Computed values

Compound; System; Method; Remark; Arrhenius activation energy of desorption of the gaseous product (250 °C) [eV]; Log10 of the rate constant of desorption of the gaseous product in s⁻¹ (250 °C)
amorphous SiO2 with 4.1 OH per nm²; "reaction O-H* + Ru(EtCp)(dmpd) → O-Ru(EtCp)* + Hdmpd (Ru(EtCp)(dmpd) = (2,4-dimethylpentadienyl)(ethylcyclopentadienyl)ruthenium) at a full inhibitor layer of bis(dimethylamino)dimethylsilane (bound by SiMe2(NMe2)2 + H* → SiC4H12N* + C2H7N; 2.1 per nm²), less one molecule per cell,, 1.45 nm² cell, gas at 10 Pa"; transition-state theory on ωB97M-V//r2SCAN+rVV10; "not checked against measurements; one patch of a glass that a learned potential made; the reference layer relaxed to a lower form; the slab has a lower form; with estimated vibrations"; 0.76; 12.3